Relaxed structures from a DFT study of these cases:
- HfCl4 adsorbed on a full inhibitor layer of butanethiol (bound by BuSH + OH* → C4H9S* + H2O; 5.8 per nm²) on hydroxylated hexagonal La2O3(0001), with 10.0 OH per nm²
- the reaction O-H* + HfCl4 → O-HfCl3* + HCl at a full inhibitor layer of butanethiol (bound by BuSH + OH* → C4H9S* + H2O; 5.8 per nm²) on hydroxylated hexagonal La2O3(0001), with 10.0 OH per nm²
- the reaction HfCl4 → HfCl3* + Cl* at a full inhibitor layer of butanethiol (bound by BuSH + OH* → C4H9S* + H2O; 5.8 per nm²) on hydroxylated hexagonal La2O3(0001), with 10.0 OH per nm²
- the reaction [C4H9S]* + HfCl4 → Cl* + [C4H9S]HfCl3 at a full inhibitor layer of butanethiol (bound by BuSH + OH* → C4H9S* + H2O; 5.8 per nm²) on hydroxylated hexagonal La2O3(0001), with 10.0 OH per nm²
- HfCl4 adsorbed on a full inhibitor layer of butanethiol (bound by BuSH + OH* → C4H9S* + H2O; 5.8 per nm²), less one molecule per cell, on hydroxylated hexagonal La2O3(0001), with 10.0 OH per nm²
- the reaction HfCl4 → HfCl3* + Cl* at a full inhibitor layer of butanethiol (bound by BuSH + OH* → C4H9S* + H2O; 5.8 per nm²), less one molecule per cell, on hydroxylated hexagonal La2O3(0001), with 10.0 OH per nm²
- the reaction O-H* + HfCl4 → O-HfCl3* + HCl at a full inhibitor layer of butanethiol (bound by BuSH + OH* → C4H9S* + H2O; 5.8 per nm²), less one molecule per cell, on hydroxylated hexagonal La2O3(0001), with 10.0 OH per nm²
- the reaction [C4H9S]* + HfCl4 → Cl* + [C4H9S]HfCl3 at a full inhibitor layer of butanethiol (bound by BuSH + OH* → C4H9S* + H2O; 5.8 per nm²), less one molecule per cell, on hydroxylated hexagonal La2O3(0001), with 10.0 OH per nm²

They can include metastable forms and reference structures, such as a clean host or a free molecule. Learned potentials proposed many of the starting structures, and made any amorphous part.

A slab (C28H68La36O53S7), relaxed in r2SCAN+rVV10 with the first 45 atoms held:
192
Lattice="11.7859 0 0 -5.893 10.2069 0 0 0 32.5" pbc="T T F"
O 1.963 1.134 6
O 5.891 1.134 6
O 9.82 1.134 6
O -0.001 4.536 6
O 3.927 4.536 6
O 7.856 4.536 6
O -1.966 7.938 6
O 1.963 7.938 6
O 5.891 7.938 6
La -0.001 2.267 6.603
La 3.928 2.267 6.603
La 7.856 2.267 6.603
La -1.965 5.67 6.603
La 1.963 5.67 6.603
La 5.892 5.67 6.603
La -3.93 9.072 6.603
La -0.001 9.072 6.603
La 3.928 9.072 6.603
O 3.926 0 8.106
O 7.855 0 8.106
O 11.784 0 8.106
O 1.962 3.402 8.106
O 5.891 3.402 8.106
O 9.82 3.402 8.106
O -0.002 6.805 8.106
O 3.926 6.805 8.106
O 7.855 6.805 8.106
La 1.96 1.131 9.585
La 5.888 1.131 9.585
La 9.817 1.131 9.585
La -0.005 4.533 9.585
La 3.924 4.533 9.585
La 7.853 4.533 9.585
La -1.969 7.936 9.585
La 1.96 7.936 9.585
La 5.888 7.936 9.585
O -0.004 2.265 10.241
O 3.924 2.265 10.241
O 7.853 2.265 10.241
O -1.968 5.668 10.241
O 1.96 5.668 10.241
O 5.889 5.668 10.241
O -3.933 9.07 10.241
O -0.004 9.07 10.241
O 3.924 9.07 10.241
O 5.888 1.063 12.019
O 1.907 1.17 12.036
O 9.868 1.167 12.027
O 5.892 7.902 11.961
O 3.965 4.582 12.073
O 7.808 4.569 12.073
O -1.91 7.918 12.122
O 1.903 7.9 12.123
O 0 4.555 12.306
La 3.897 2.248 12.678
La 7.881 2.235 12.678
La -2.044 5.654 12.738
La 5.891 5.741 12.694
La -3.991 9.103 12.724
La 0.005 9.096 12.671
La 3.979 9.099 12.729
La 2.035 5.647 12.765
La -0.011 2.187 12.853
O 5.878 9.938 14.003
O 5.886 2.869 14.095
O 2.459 3.324 14.333
O 9.346 3.291 14.316
O -3.974 7.147 14.275
O 3.959 7.165 14.319
O 8.089 0.201 14.407
O 3.72 0.273 14.431
H 5.887 3.68 14.659
O -1.664 5.917 15.133
O 0.011 8.715 15.092
O 5.884 5.233 15.209
O 1.641 5.92 15.209
O -0.001 2.271 15.459
La 5.923 7.785 15.647
La 5.857 0.882 15.689
La 9.687 1.352 15.845
La 8.105 4.739 15.762
La 3.711 4.774 15.813
La 2.116 1.416 15.865
La -2.059 8.052 15.894
La 2.078 8.09 15.907
La -0.016 4.563 16.026
O 7.464 2.542 16.442
O 4.347 2.577 16.528
O -4.243 9.355 16.519
O 4.268 9.304 16.557
H 7.499 2.406 17.401
H 4.176 2.474 17.473
H 4.166 9.247 17.517
H -4.032 9.324 17.464
S -0.003 6.927 17.749
S 7.834 6.6 17.889
S 4.146 6.792 17.927
S 7.676 0.213 17.987
S -1.847 3.466 18.01
S 1.862 3.55 18.107
S -1.868 10.138 18.077
H 0.212 1.855 18.574
H 4.306 4.444 18.569
H 1.872 1.193 18.723
C 1.223 2.052 18.947
H 5.777 5.367 18.916
C 4.686 5.392 18.967
H 6.365 7.94 19.24
H 2.371 8.407 19.19
H 8.076 2.621 19.286
H -1.54 6.055 19.313
H -3.731 8.503 19.336
H 5.605 1.204 19.39
C 8.773 3.455 19.421
H 8.216 4.394 19.386
C -0.71 6.757 19.415
C -4.379 7.622 19.355
C 1.789 9.302 19.425
C 4.571 0.883 19.548
H 3.939 1.775 19.6
H 0.759 8.982 19.58
H -1.136 7.729 19.681
H 0.557 5.24 20.234
H 9.26 0.134 20.439
H 3.102 5.531 20.404
C 4.197 5.523 20.4
H 1.19 6.856 20.428
C 1.177 2.239 20.455
C 0.267 6.27 20.468
H 0.505 3.067 20.695
H 6.964 5.972 20.651
H -3.162 6.523 20.74
C 7.589 6.868 20.662
C 2.355 9.981 20.659
H 1.35 0.137 20.825
C 4.45 0.09 20.842
H 9.991 2.333 20.791
H 2.17 2.535 20.813
C 9.487 3.303 20.755
H 4.38 3.437 20.835
H -1.515 4.063 20.83
H 4.527 6.486 20.805
H -0.74 9.46 20.824
H -0.295 0.72 20.864
H 7.653 0.664 20.894
H -2.441 9.85 20.903
C 0.73 0.97 21.167
H 5.807 4.356 21.23
C 4.712 4.384 21.269
H 3.01 8.174 21.619
H 6.211 8.07 21.807
H 7.742 2.681 21.857
C 8.533 3.437 21.938
H 8.032 4.406 21.882
H -1.296 5.845 21.893
C -0.329 6.359 21.87
C 7.243 7.706 21.888
H -3.907 8.596 21.91
C 2.393 9.047 21.863
H 5.663 1.442 22.007
C 4.7 0.924 22.093
H -0.551 7.407 22.104
H 1.385 8.662 22.051
H 3.942 1.71 22.162
C 0.811 1.094 22.682
C 4.247 4.479 22.715
H 0.759 4.707 22.746
H 3.167 4.336 22.789
C 0.587 5.771 22.933
H 1.561 6.266 22.924
H 3.931 10.119 22.947
H 1.834 1.312 23
H 0.176 1.908 23.041
H 4.476 5.462 23.136
C 2.924 9.727 23.115
H 0.496 0.176 23.183
H 6.801 6.035 23.205
C 7.426 6.931 23.187
C 9.234 3.309 23.283
H 4.73 3.727 23.343
H -3.321 6.611 23.305
C 4.677 0.08 23.361
H 8.181 0.362 23.402
H 9.704 2.33 23.389
H -1.77 4.065 23.388
H -0.413 9.546 23.354
H -2.162 9.746 23.452
H 0.168 5.87 23.937
H 2.969 9.039 23.962
H 8.535 3.434 24.113
H 7.163 7.538 24.056
H 4.797 0.693 24.256

A slab (C28H68La36O53S7), relaxed in r2SCAN+rVV10 with the first 45 atoms held:
192
Lattice="11.7859 0 0 -5.893 10.2069 0 0 0 32.5" pbc="T T F"
O 1.963 1.134 6
O 5.891 1.134 6
O 9.82 1.134 6
O -0.001 4.536 6
O 3.927 4.536 6
O 7.856 4.536 6
O -1.966 7.938 6
O 1.963 7.938 6
O 5.891 7.938 6
La -0.001 2.267 6.603
La 3.928 2.267 6.603
La 7.856 2.267 6.603
La -1.965 5.67 6.603
La 1.963 5.67 6.603
La 5.892 5.67 6.603
La -3.93 9.072 6.603
La -0.001 9.072 6.603
La 3.928 9.072 6.603
O 3.926 0 8.106
O 7.855 0 8.106
O 11.784 0 8.106
O 1.962 3.402 8.106
O 5.891 3.402 8.106
O 9.82 3.402 8.106
O -0.002 6.805 8.106
O 3.926 6.805 8.106
O 7.855 6.805 8.106
La 1.96 1.131 9.585
La 5.888 1.131 9.585
La 9.817 1.131 9.585
La -0.005 4.533 9.585
La 3.924 4.533 9.585
La 7.853 4.533 9.585
La -1.969 7.936 9.585
La 1.96 7.936 9.585
La 5.888 7.936 9.585
O -0.004 2.265 10.241
O 3.924 2.265 10.241
O 7.853 2.265 10.241
O -1.968 5.668 10.241
O 1.96 5.668 10.241
O 5.889 5.668 10.241
O -3.933 9.07 10.241
O -0.004 9.07 10.241
O 3.924 9.07 10.241
O 5.887 1.064 12.019
O 1.904 1.165 12.038
O 9.866 1.166 12.026
O 5.896 7.901 11.963
O 3.966 4.584 12.074
O 7.809 4.572 12.076
O -1.913 7.914 12.123
O 1.902 7.903 12.124
O 0 4.554 12.288
La 3.894 2.247 12.675
La 7.88 2.236 12.678
La -2.037 5.648 12.735
La 5.89 5.74 12.698
La -3.991 9.101 12.73
La 0.001 9.097 12.672
La 3.981 9.099 12.727
La 2.032 5.647 12.759
La -0.014 2.193 12.85
O 5.877 9.932 14.012
O 5.878 2.879 14.089
O 2.439 3.326 14.319
O 9.353 3.291 14.303
O -3.964 7.15 14.309
O 3.969 7.166 14.312
O 8.086 0.204 14.409
O 3.729 0.265 14.413
H 5.894 3.679 14.667
O -1.634 5.913 15.129
O 0.01 8.716 15.094
O 5.89 5.244 15.224
O 1.648 5.923 15.191
O -0.012 2.275 15.446
La 5.849 0.883 15.686
La 5.908 7.793 15.664
La 2.102 1.402 15.844
La 9.686 1.359 15.843
La 8.121 4.746 15.753
La 3.716 4.771 15.794
La -2.055 8.046 15.895
La 2.082 8.093 15.898
La 0.008 4.561 16.031
O 7.462 2.553 16.423
O 4.335 2.571 16.503
O -4.24 9.357 16.494
O 4.27 9.315 16.575
H 7.489 2.406 17.382
H 4.126 2.454 17.441
H -4.063 9.28 17.444
H 4.157 9.245 17.533
S 0.046 6.944 17.736
S 7.786 6.62 17.882
S 4.054 6.754 17.918
S 7.674 0.232 17.985
S -1.844 3.487 18.004
S 1.857 3.443 18.103
S -1.928 10.159 18.077
H 4.394 4.392 18.466
H 0.153 1.884 18.797
H 1.787 1.166 18.944
C 4.64 5.355 18.933
H 5.73 5.433 18.947
C 1.184 2.067 19.117
H 8.09 2.639 19.287
H 8.146 4.413 19.297
H 2.378 8.513 19.308
H 5.605 1.137 19.401
C 8.75 3.507 19.392
H -1.365 6.066 19.405
C -0.535 6.773 19.444
C 4.546 0.9 19.537
C 1.774 9.406 19.484
H 3.985 1.843 19.555
C -3.758 7.215 19.599
H -2.966 7.963 19.569
H 0.746 9.078 19.637
H -0.94 7.743 19.736
H 6.562 8.774 19.871
H 5.924 7.164 20.083
H 0.785 5.277 20.208
H -3.385 6.36 20.169
H 3.052 4.942 20.317
C 4.065 5.351 20.343
C 6.797 7.783 20.282
H 1.405 6.898 20.379
H 9.221 0.267 20.513
C 0.493 6.302 20.451
C 1.209 2.424 20.594
C 9.446 3.455 20.744
H 3.978 6.381 20.706
C 2.29 10.166 20.693
C 4.318 0.145 20.837
H 7.608 0.884 20.817
H 0.584 3.306 20.757
H -1.537 4.199 20.764
H -0.967 9.442 20.843
H 9.929 2.481 20.866
H 2.228 2.708 20.882
H 5.097 3.539 20.869
H -2.617 10.017 20.877
H -0.303 1.024 21.2
H 1.326 0.397 21.296
C 4.956 4.546 21.28
H 5.952 5.001 21.289
C 0.722 1.29 21.484
H 7.647 3.005 21.844
H 8.047 4.705 21.782
C 7.014 7.873 21.792
C 8.486 3.709 21.901
H -1.024 5.85 21.916
C -0.07 6.387 21.867
H 2.826 8.439 21.853
H 5.661 1.342 22.024
H -3.964 8.58 22.012
C 2.205 9.335 21.966
C 4.631 0.967 22.08
H 3.989 1.852 22.096
H -0.317 7.431 22.092
H 1.177 8.977 22.089
H 7.367 6.901 22.158
H 5.337 9.196 22.156
H 4.983 7.495 22.423
C 5.75 8.263 22.542
H 3.431 4.001 22.726
C 4.425 4.455 22.702
H 1.104 4.788 22.735
C 0.885 5.843 22.918
H 1.837 6.38 22.893
C 0.777 1.651 22.961
H 9.537 0.281 23.108
H 0.156 2.524 23.173
H 4.338 5.446 23.155
C 2.624 10.107 23.208
H 1.8 1.894 23.263
C 9.153 3.61 23.266
H 5.083 3.856 23.337
C 4.439 0.175 23.366
H 7.86 0.758 23.372
H 9.568 2.614 23.428
H -1.813 4.327 23.355
H -0.787 9.516 23.4
H -2.479 10.012 23.446
H 0.43 0.831 23.594
H 5.932 8.39 23.611
H 0.476 5.931 23.927
H 8.445 3.812 24.072
H 2.588 9.482 24.103
H 4.642 0.786 24.248

A slab (C28H68La36O53S7), relaxed in r2SCAN+rVV10 with the first 45 atoms held:
192
Lattice="11.7859 0 0 -5.893 10.2069 0 0 0 32.5" pbc="T T F"
O 1.963 1.134 6
O 5.891 1.134 6
O 9.82 1.134 6
O -0.001 4.536 6
O 3.927 4.536 6
O 7.856 4.536 6
O -1.966 7.938 6
O 1.963 7.938 6
O 5.891 7.938 6
La -0.001 2.267 6.603
La 3.928 2.267 6.603
La 7.856 2.267 6.603
La -1.965 5.67 6.603
La 1.963 5.67 6.603
La 5.892 5.67 6.603
La -3.93 9.072 6.603
La -0.001 9.072 6.603
La 3.928 9.072 6.603
O 3.926 0 8.106
O 7.855 0 8.106
O 11.784 0 8.106
O 1.962 3.402 8.106
O 5.891 3.402 8.106
O 9.82 3.402 8.106
O -0.002 6.805 8.106
O 3.926 6.805 8.106
O 7.855 6.805 8.106
La 1.96 1.131 9.585
La 5.888 1.131 9.585
La 9.817 1.131 9.585
La -0.005 4.533 9.585
La 3.924 4.533 9.585
La 7.853 4.533 9.585
La -1.969 7.936 9.585
La 1.96 7.936 9.585
La 5.888 7.936 9.585
O -0.004 2.265 10.241
O 3.924 2.265 10.241
O 7.853 2.265 10.241
O -1.968 5.668 10.241
O 1.96 5.668 10.241
O 5.889 5.668 10.241
O -3.933 9.07 10.241
O -0.004 9.07 10.241
O 3.924 9.07 10.241
O 5.879 1.063 12.014
O 1.904 1.164 12.036
O 9.866 1.162 12.025
O 5.9 7.898 11.964
O 3.963 4.586 12.075
O 7.807 4.572 12.074
O -1.905 7.911 12.12
O 1.905 7.906 12.126
O 0 4.551 12.266
La 3.888 2.249 12.677
La 7.871 2.229 12.674
La -2.034 5.648 12.735
La 5.891 5.739 12.693
La -3.978 9.099 12.729
La 0.001 9.1 12.682
La 3.984 9.098 12.727
La -0.016 2.198 12.836
La 2.026 5.646 12.758
O 5.903 9.92 14.017
O 5.864 2.865 14.089
O 2.432 3.338 14.326
O 9.326 3.293 14.285
O -3.943 7.137 14.309
O 3.968 7.183 14.322
O 8.09 0.198 14.395
O 3.737 0.257 14.396
H 5.885 3.662 14.666
O -1.594 5.897 15.129
O 0.015 8.723 15.111
O 5.879 5.25 15.209
O 1.651 5.934 15.186
O -0.03 2.283 15.408
La 5.815 0.885 15.701
La 8.118 4.752 15.722
La 5.92 7.801 15.653
La 2.069 1.371 15.822
La 9.664 1.369 15.832
La 3.719 4.791 15.795
La -2.034 8.024 15.92
La 2.096 8.106 15.892
La 0.039 4.551 16.051
O 7.419 2.563 16.404
O 4.271 2.573 16.515
O -4.222 9.342 16.512
O 4.293 9.336 16.568
H 4.056 2.411 17.447
H 7.456 2.437 17.364
H -4.036 9.303 17.464
H 4.2 9.26 17.527
S 0.079 6.919 17.764
S 7.808 6.601 17.856
S 4.084 6.78 17.907
S 7.696 0.249 17.953
S -1.902 3.525 17.956
S 1.921 3.241 18.142
S -1.924 10.126 18.113
H 4.38 4.404 18.428
H 5.771 5.411 18.838
C 4.68 5.359 18.881
H 0.23 1.851 19.153
H 8.054 2.63 19.241
H 2.459 8.502 19.209
H 8.089 4.405 19.281
H 5.698 1.053 19.362
C 8.703 3.505 19.36
C 1.861 9.391 19.425
C 0.85 2.675 19.518
H -1.247 6.003 19.488
C -0.424 6.721 19.497
H -2.846 7.851 19.547
C 4.645 0.831 19.553
H 4.099 1.78 19.602
C -3.699 7.174 19.573
H 0.84 9.057 19.608
H 0.164 3.487 19.746
H -0.828 7.681 19.823
H -5.019 8.86 19.825
H 5.978 7.312 20.024
H -3.41 6.289 20.149
H 1.002 5.261 20.157
C 6.902 7.851 20.237
C 4.195 5.358 20.325
H 9.35 0.213 20.44
H 3.179 4.959 20.368
C 0.665 6.26 20.445
H 1.543 6.904 20.357
H 2.161 1.33 20.554
C 2.419 10.119 20.636
C 9.411 3.427 20.703
H -1.589 4.187 20.743
H 4.142 6.386 20.699
H 7.75 0.838 20.799
C 1.614 2.254 20.759
H 9.915 2.461 20.786
H 5.218 3.524 20.793
H -0.79 9.38 20.85
C 4.488 0.078 20.867
H 2.361 3.014 21.016
H -2.44 9.942 20.972
H 6.151 4.972 21.073
C 5.15 4.545 21.187
H -0.115 1.335 21.647
C 7.118 7.929 21.748
H 2.988 8.369 21.738
H 7.645 2.909 21.83
H 8.023 4.616 21.833
H 5.87 1.345 21.929
C 0.668 2.047 21.937
C 8.476 3.621 21.892
C 0.165 6.262 21.887
C 2.351 9.248 21.884
H -0.726 5.628 21.964
H -3.777 8.53 21.961
H 1.332 8.864 21.99
C 4.87 0.92 22.08
H 0.149 2.987 22.149
H 7.337 6.924 22.128
H 5.635 9.47 22.076
H 4.188 1.772 22.154
H -0.174 7.271 22.152
H 5.048 7.836 22.367
C 5.913 8.494 22.48
H 1.54 4.772 22.646
C 4.781 4.51 22.662
H 3.796 4.063 22.816
H 2.104 6.427 22.843
C 1.217 5.789 22.879
H 1.87 0.599 23.005
H 9.661 0.17 23.077
H 4.751 5.519 23.083
C 1.369 1.551 23.191
C 9.187 3.476 23.231
H 5.504 3.927 23.238
C 2.752 9.984 23.152
H 7.976 0.621 23.339
H 9.661 2.497 23.322
H -1.816 4.23 23.344
C 4.845 0.124 23.378
H -0.31 9.525 23.362
H 2.129 2.262 23.527
H 6.103 8.617 23.548
H -2.027 9.873 23.541
H 0.84 5.793 23.905
H 0.665 1.403 24.013
H 2.715 9.329 24.026
H 8.492 3.591 24.065
H 5.063 0.757 24.24

A slab (C28Cl4H68HfLa36O53S7), relaxed in r2SCAN+rVV10 with the first 45 atoms held:
197
Lattice="11.7859 0 0 -5.893 10.2069 0 0 0 35" pbc="T T F"
O 1.963 1.134 6
O 5.891 1.134 6
O 9.82 1.134 6
O -0.001 4.536 6
O 3.927 4.536 6
O 7.856 4.536 6
O -1.966 7.938 6
O 1.963 7.938 6
O 5.891 7.938 6
La -0.001 2.267 6.603
La 3.928 2.267 6.603
La 7.856 2.267 6.603
La -1.965 5.67 6.603
La 1.963 5.67 6.603
La 5.892 5.67 6.603
La -3.93 9.072 6.603
La -0.001 9.072 6.603
La 3.928 9.072 6.603
O 3.926 0 8.106
O 7.855 0 8.106
O 11.784 0 8.106
O 1.962 3.402 8.106
O 5.891 3.402 8.106
O 9.82 3.402 8.106
O -0.002 6.805 8.106
O 3.926 6.805 8.106
O 7.855 6.805 8.106
La 1.96 1.131 9.585
La 5.888 1.131 9.585
La 9.817 1.131 9.585
La -0.005 4.533 9.585
La 3.924 4.533 9.585
La 7.853 4.533 9.585
La -1.969 7.936 9.585
La 1.96 7.936 9.585
La 5.888 7.936 9.585
O -0.004 2.265 10.241
O 3.924 2.265 10.241
O 7.853 2.265 10.241
O -1.968 5.668 10.241
O 1.96 5.668 10.241
O 5.889 5.668 10.241
O -3.933 9.07 10.241
O -0.004 9.07 10.241
O 3.924 9.07 10.241
O 1.936 1.096 11.946
O 5.887 1.079 12.032
O 7.82 4.561 12
O 5.873 7.9 11.991
O 9.844 1.163 12.059
O 3.946 4.626 12.058
O -1.885 7.893 12.098
O -0.058 4.603 12.256
O 1.927 7.914 12.324
La 3.851 2.296 12.689
La 7.847 2.258 12.656
La 5.937 5.684 12.701
La -3.905 9.062 12.691
La -0.034 9.119 12.71
La 4.017 9.141 12.704
La 0.077 2.242 12.759
La 2.009 5.53 12.818
La -2.088 5.671 12.787
O 1.999 3.221 13.954
O 5.943 3.16 14.04
O 7.69 6.788 14.097
O -5.571 9.907 14.131
O 3.784 0.436 14.243
O 9.173 3.364 14.345
O 7.953 0.26 14.463
H 5.608 3.749 14.746
O 4.031 7.839 14.67
O -0.181 2.288 15.244
O -0.123 8.675 15.213
O 1.987 5.849 15.287
O -1.562 5.888 15.329
La 5.728 0.982 15.625
La 1.908 1.195 15.643
O 5.643 5.443 15.58
La 6.084 7.902 15.63
La 7.969 4.769 15.731
La 2.064 8.213 15.727
La 9.558 1.5 15.838
La 0.182 4.431 15.903
O 4.143 2.768 16.184
O -3.629 8.981 16.323
O 7.297 2.628 16.517
La -1.604 7.731 16.611
La 3.77 5.074 16.757
H 3.89 2.441 17.072
Cl 11.4 0.014 17.314
H -3.799 9.157 17.27
H 7.329 2.421 17.462
S 7.708 0.033 17.849
O 4.678 7.269 17.835
S -1.821 3.615 17.869
S 4.041 0.199 17.98
S 1.822 3.119 17.993
S 1.007 6.54 17.977
H 4.113 8.041 18.018
S 7.764 6.311 18.284
H -1.835 5.904 19.11
H 8.364 2.362 19.154
H -2.22 7.667 19.237
H 1.708 1.194 19.333
H 0.15 1.992 19.253
H 0.227 9.329 19.334
C 1.214 2.156 19.421
C 8.972 3.246 19.369
C -2.589 6.641 19.396
C 1.292 9.523 19.448
H 5.51 1.321 19.488
H 8.3 4.094 19.501
H 1.793 8.568 19.526
C 4.47 1.008 19.562
H 3.86 1.913 19.622
S 4.917 4.866 19.585
Cl -4.511 9.083 19.645
Hf 5.718 7.264 19.737
H 0.027 5.37 19.781
C 0.631 6.28 19.761
H 0.004 7.115 20.071
Cl 4.158 8.981 20.17
H 10.285 2.01 20.533
H 2.375 5.243 20.48
H 8.497 0.557 20.608
H 5.924 2.943 20.61
C 9.812 2.994 20.614
H 2.497 6.975 20.605
C 7.492 0.147 20.687
H -1.162 3.725 20.66
C 1.803 6.138 20.72
H -1.051 9.41 20.688
H -2.701 9.938 20.696
C 4.213 0.095 20.758
H 6.822 1.003 20.766
C 1.478 2.749 20.791
H 2.527 3.051 20.873
H 0.893 3.66 20.928
C 5.766 3.969 20.938
C -2.999 6.519 20.857
H 6.744 4.429 21.044
H 8.167 5.63 20.973
H -3.624 7.37 21.103
H 1.707 0.831 21.744
H -1.248 5.617 21.709
H 0.089 1.442 21.792
H -1.26 7.367 21.759
H 2.11 8.596 21.776
C 1.134 1.748 21.894
H 8.189 2.329 21.862
C 8.985 3.073 21.893
H 8.484 4.039 21.934
C -1.888 6.481 21.883
C 1.504 9.486 21.941
C 4.388 0.745 22.121
Cl 5.883 7.109 22.137
H 0.476 9.141 22.067
H 3.754 1.628 22.157
H 4.139 3.405 22.218
C 1.293 6.097 22.165
H 5.411 1.096 22.265
C 5.02 4.044 22.254
H 0.642 5.227 22.295
H 0.66 6.967 22.333
H 4.66 5.058 22.39
H 8.936 0.205 23.139
H 3.137 6.82 23.071
H -2.931 9.682 23.144
H 10.319 1.958 23.205
C 9.792 2.911 23.17
C 2.366 6.066 23.242
C 1.988 10.144 23.223
C 1.385 2.292 23.294
H 6.384 2.716 23.286
H -1.252 3.706 23.262
H 2.851 5.093 23.288
C -2.425 6.449 23.307
H -1.261 9.141 23.306
C -1.899 10.026 23.263
C 5.9 3.684 23.446
H 7.322 0.844 23.467
H 2.441 2.518 23.452
H 0.833 3.217 23.472
H 6.707 4.423 23.511
H -3.038 5.563 23.483
H -3.048 7.32 23.514
H 9.141 2.963 24.046
H -1.605 6.435 24.03
H 1.084 1.573 24.059
H 1.887 9.458 24.066
H 4.068 0.326 24.227
H 1.921 6.253 24.223
H 4.326 2.914 24.725
C 5.123 3.662 24.754
H 4.661 4.632 24.95
H 5.771 3.422 25.599

A slab (C28Cl3H67HfLa36O53S7), relaxed in r2SCAN+rVV10 with the first 45 atoms held:
195
Lattice="11.7859 0 0 -5.893 10.2069 0 0 0 35" pbc="T T F"
O 1.963 1.134 6
O 5.891 1.134 6
O 9.82 1.134 6
O -0.001 4.536 6
O 3.927 4.536 6
O 7.856 4.536 6
O -1.966 7.938 6
O 1.963 7.938 6
O 5.891 7.938 6
La -0.001 2.267 6.603
La 3.928 2.267 6.603
La 7.856 2.267 6.603
La -1.965 5.67 6.603
La 1.963 5.67 6.603
La 5.892 5.67 6.603
La -3.93 9.072 6.603
La -0.001 9.072 6.603
La 3.928 9.072 6.603
O 3.926 0 8.106
O 7.855 0 8.106
O 11.784 0 8.106
O 1.962 3.402 8.106
O 5.891 3.402 8.106
O 9.82 3.402 8.106
O -0.002 6.805 8.106
O 3.926 6.805 8.106
O 7.855 6.805 8.106
La 1.96 1.131 9.585
La 5.888 1.131 9.585
La 9.817 1.131 9.585
La -0.005 4.533 9.585
La 3.924 4.533 9.585
La 7.853 4.533 9.585
La -1.969 7.936 9.585
La 1.96 7.936 9.585
La 5.888 7.936 9.585
O -0.004 2.265 10.241
O 3.924 2.265 10.241
O 7.853 2.265 10.241
O -1.968 5.668 10.241
O 1.96 5.668 10.241
O 5.889 5.668 10.241
O -3.933 9.07 10.241
O -0.004 9.07 10.241
O 3.924 9.07 10.241
O 5.913 1.089 11.986
O 9.871 1.146 11.987
O 7.823 4.53 12.043
O 5.897 7.936 11.986
O 1.896 1.124 12.124
O 3.967 4.593 12.068
O 1.86 7.889 12.132
O -1.943 7.954 12.157
O 0.008 4.536 12.267
La 7.903 2.222 12.661
La 3.934 2.26 12.687
La -2.068 5.656 12.727
La 5.936 5.741 12.716
La -0.022 9.138 12.678
La 3.921 9.082 12.706
La -0.043 2.212 12.812
La 2.034 5.637 12.756
La -4 9.046 12.791
O 5.987 2.914 14.134
O 7.773 6.876 14.052
O 5.561 9.897 14.179
O 3.989 0.449 14.347
O 9.412 3.189 14.28
O 8.118 0.196 14.423
O 2.555 3.347 14.404
O 3.953 7.159 14.355
H 5.861 3.719 14.693
O -1.598 5.804 15.117
O 0.058 8.73 15.093
O 1.631 5.914 15.165
O 5.845 5.264 15.287
O 0.109 2.247 15.357
La 5.826 7.853 15.649
La 5.921 0.902 15.698
La 8.096 4.64 15.689
O -3.937 9.201 15.696
La 9.847 1.23 15.763
La 2.223 1.406 15.839
La 3.703 4.804 15.857
La -1.897 7.894 15.912
La 2.094 8.063 15.88
La 0.062 4.481 16.039
O 7.558 2.44 16.535
O 4.394 2.577 16.568
H -3.953 9.189 16.675
O 4.062 9.207 16.829
H 7.805 2.361 17.465
H 4.203 2.463 17.512
S 7.778 6.678 17.703
S 0.233 6.855 17.748
S -1.853 3.646 17.911
S 4.227 6.788 18.047
S -1.933 9.953 17.966
S 2.109 3.371 18.135
Cl -5.34 10.205 18.152
H 4.638 4.43 18.271
S 1.986 10.123 18.301
H 5.991 5.415 18.802
C 4.91 5.303 18.877
Hf 4.26 9.302 18.856
H 6.328 1.542 19.019
H 7.957 4.3 19.107
H -3.831 8.399 19.312
H 0.355 2.45 19.445
C 8.825 3.694 19.376
C -3.657 7.327 19.381
H -0.004 10.119 19.444
C 6.696 0.629 19.503
H 8.509 2.667 19.54
C -0.1 6.963 19.524
H -2.592 7.178 19.542
C 3.555 0.463 19.619
H 2.484 0.666 19.604
C 1.006 3.307 19.607
H 0.383 4.197 19.558
H 4.055 1.431 19.658
H -0.81 6.165 19.731
H -0.599 7.916 19.704
H 1.737 5.993 20.056
Cl 10.255 1.044 20.281
H 3.379 4.877 20.283
C 4.452 5.038 20.29
H 6.255 6.915 20.309
H 4.793 2.921 20.404
C 1.112 6.811 20.42
H 1.731 7.707 20.369
C 7.305 6.747 20.513
H -1.233 3.925 20.614
C -2.272 4.244 20.628
H -2.26 5.333 20.578
H 7.45 5.671 20.597
H 6.227 3.878 20.66
H -2.452 8.867 20.783
C -1.983 9.841 20.845
C 7.041 0.948 20.946
H 2.621 2.639 20.885
C 5.158 3.831 20.889
H 4.634 5.906 20.915
H -0.915 9.654 20.905
H 7.816 1.705 20.996
C 1.694 3.206 20.967
Cl 4.396 8.244 21.035
H 6.135 1.423 21.341
H 1.971 4.202 21.314
H 2.393 9.488 21.465
H 0.678 1.502 21.816
C -4.134 7.416 21.839
H -4.352 8.487 21.76
H 0.175 5.564 21.892
C 0.668 6.542 21.857
H 0.718 9.277 21.91
C 1.527 10.009 21.863
C 0.801 2.565 22.031
H -0.207 2.977 21.959
C 8.907 3.817 21.964
H 7.826 3.99 21.972
H -3.055 7.329 22.009
C 3.476 0.322 22.136
H 2.387 0.416 22.147
H 3.869 1.342 22.149
H 9.046 2.742 22.085
H -0.108 7.267 22.14
C 4.958 3.748 22.396
H 3.901 3.647 22.648
H 2.588 5.872 22.626
H 5.492 2.903 22.837
H 5.319 4.657 22.878
C 1.801 6.589 22.873
H 5.832 6.963 22.925
H 2.267 7.573 22.897
C 6.91 6.85 23.041
H -2.303 5.611 23.061
H 8.668 0.898 23.249
C -2.244 4.526 23.157
H 7.132 5.791 23.181
C 7.754 0.3 23.263
H -1.189 4.265 23.261
H -2.365 8.792 23.446
H -0.864 9.717 23.421
C -1.952 9.801 23.391
C 1.312 2.77 23.45
H 2.299 2.326 23.595
H 6.953 0.924 23.672
H 1.394 3.834 23.688
H 1.44 6.358 23.878
H 7.203 7.371 23.955
H 2.022 9.678 23.954
H 9.042 4.244 24.086
H 0.637 2.316 24.178
H 3.626 0.128 24.291
